DFT results

compound	system	functional	N(E) within ~0.2 eV of E<sub>F</sub> [states/eV per atom]
B1 yttrium monoantimonide(001) surface	9.2-Å-thick slab	PBEsol	0.145